With HSE06 on r2SCAN geometries, we obtain for an O atom (neighbours Zn at 1.90 Å (which has 4 O), In at 2.13 Å (6 O), In at 2.15 Å (5 O); 3.86 Å from the defect) at an O vacancy holding one H (charge -1; as H on metal; the missing O was bonded to 3 In and 1 Ga; nearest metals Ga at 1.6 Å, In at 2.2 Å, In at 2.4 Å, In at 2.5 Å and Ga at 3.4 Å) in amorphous InGaZnO_x (In/Ga/Zn molar ratio 2/1/2) (remark: such values missed their lab check; a learned potential made the glass; it may ionize in a larger cell; metals trap two of the electrons, and in HSE06 such forms are almost never as stable as charge +1; includes a lasting rearrangement of the glass) a C_Q(¹⁷O) of 4.83 MHz and an EFG asymmetry parameter η of 0.34.
With RPBE, we obtain for the asymmetric 51.7° grain boundary (6 -8 5)/(2 0 -1) (Σ25) in L12 Al3Sc (remark: not checked against measurements) a grain-boundary energy γ$_{GB}$ of 0.92 J/m^2.
With transition-state theory on rev-vdW-DF2 on r2SCAN+rVV10 geometries, we obtain for one H2 molecule in amorphous-phase AlN (remark: not checked against measurements; a learned potential made the glass; for the intact gas, which may also react with the glass; may be too low, as a cell with no path isn't counted; uncertain by an order of magnitude or more; a real film may be far more permeable) a log10 permeability in mol/(m s Pa) at 25 °C (dilute-gas limit, median of 4 cells) of -86.4, a log10 permeability in mol/(m s Pa) at 200 °C (dilute-gas limit, median of 4 cells) of -59.5 and a log10 permeability in mol/(m s Pa) at 400 °C (dilute-gas limit, median of 4 cells) of -46.0.
Calculations on interstitial oxygen diffusion in TiN (space group Fm$\bar{3}$m) (at 1 bar O$_{2}$, assuming a dilute solution and no compound formation) with PBEsol + harmonic transition-state theory on rescaled r2SCAN geometries and vibrations (remark: not checked against measurements) yield a log₁₀[Φ/(atoms m⁻¹ s⁻¹)] at 100 °C of -28.0, a log₁₀[Φ/(atoms m⁻¹ s⁻¹)] at 400 °C of -7.7 and a log₁₀[Φ/(atoms m⁻¹ s⁻¹)] at 800 °C of 1.9.
With r2SCAN+rVV10, we obtain for the band of the symmetric N-H stretch of weakly hydrogen-bonded NH2 bonded to Si (one mode per cell) at the reacting site after the step N-H* + SiMe3Cl → N-SiMe2Cl* + CH4 on β-Si3N4(0001) with 6.0 NH2 and 6.0 NH per nm² (1.5 nm² cell) (remark: the product may have lower forms) a mean bond distance of the stretching bonds of 1.012 Å, a Cartesian harmonic force constant k coupling the two atoms along their bond of 41.4 eV/Å² and a hydrogen-bond length from H to Cl or N of 2.40 Å.
With r²SCAN, we obtain for Mn5Si3-type Ti$_{5}$Si$_{3}$ an a-axis lattice constant of 7.4441 Å and a unit-cell parameter c of 5.1117 Å. Experiment gives Ti5Si3 (P63/mcm) a = 7.465, c = 5.162 Å (Mn5Si3 type).
Calculations on the etch step (*O)Si(OH)3 + HCOOH(g) → *OH + Si(OCHO)(OH)3(g) (HCOOH breaking the last Si-O back bond; once the site has reacted with 2 H2O) on hydroxylated (101) face of α-cristobalite (SiO$_{2}$) bearing 4.9 Q³ silanols per nm² (computational cell spanning 1.63 nm² in the surface plane) with r2SCAN+rVV10 yield a bond length d_O–H in the product for the bond formed in the reaction of 0.97 Å.
With r2SCAN+rVV10, we obtain for oxygen-deficient antipolar Pbca ZrO$_{2}$ with cation fractions of 3.12% La and 3.12% Gd compensated by vacancies at 1.56% of the oxygen positions (stress-free, Zr$_{30}$LaGdO$_{63}$ SQS supercell, one configuration) an average Bader charge of La of 2.12 e, an average Bader charge of Zr of 2.68 e, an average Bader charge of Gd of 2.21 e and an average Bader charge of O of -1.35 e.
Calculations on the gas-phase reaction AsH2(SiH3) → AsH2 + SiH3 with ωB97M-V//PBE0-D3(BJ) in PySCF yield a BDE_298 of 275.5 kJ mol⁻¹.
Calculations on an O atom (of a hydroxyl; neighbours Ga at 2.10 Å (which has 5 O), Ga at 2.10 Å (3 O), Ga at 2.13 Å (5 O); H at 1.010 Å; 1.01 Å from the defect) at interstitial H (charge -1; as a hydroxyl; nearest metals Ga at 2.4 Å, Ga at 2.4 Å, Ga at 2.5 Å, Ga at 2.5 Å and Ga at 2.6 Å) in amorphous Ga-Zn oxide (Ga:Zn = 2:1) with HSE06 on r2SCAN geometries (remark: such values missed their lab check; a learned potential made the glass; metals trap two of the electrons, and in HSE06 such forms are almost never as stable as charge +1) yield a C_Q(¹⁷O) of -2.81 MHz and an EFG asymmetry parameter η of 0.66.
Calculations on an O atom (bonded to 4 In; to 3 In without the defect; 2.47 Å from the defect) at an O vacancy holding two H (charge 0; as two H on metals; the missing O was bonded to 4 In; nearest metals In at 2.2 Å, In at 2.2 Å, In at 2.2 Å, In at 2.3 Å and In at 3.7 Å) in amorphous InGaZnO_x (In/Ga/Zn molar ratio 4/1/1) with r²SCAN (remark: not checked against measurements; a learned potential made the glass; includes a lasting rearrangement of the glass; with the core hole its sign may differ) yield an initial-state contribution to the O 1s binding energy shift from the average over O atoms in the defect-free film of -0.04 eV and an initial-state O 1s core-level shift (CLS) from the same atom's binding energy in the pristine structure of -0.12 eV.
With HSE06 on r2SCAN geometries, we obtain for a single Cu interstitial in low-density amorphous SiO$_{2}$ (cell average, taking the minimum-energy configuration from each cell) (remark: not checked against measurements; the glass is a bond-switching model) a trap level E$_{t}$ − E$_{v}$ (+2/+1) of 0.84 eV and a trap level E$_{t}$ − E$_{v}$ (+1/-1) of 5.37 eV.